SnHgNa₂Se₄ [#82], (100) facet, 16.8 Å film by LDA (remark: doubtful: it includes the strain energy of another functional's geometry) → surface energy γ 0.3 J m-2
AgHfSc, (001)-oriented film, about 12 Å thick ({001} on the underlying tetragonal axes) by r2SCAN → theoretical VBM–CBM gap 0.0 eV
Cs2TlRuF6 [Fm-3m] by mBEEF → total magnetic moment per atom 0.1 Bohr magnetons per atom
W₂Te₃Se₃ [#2] by rVV10 → theoretical VBM–CBM gap 0.0 eV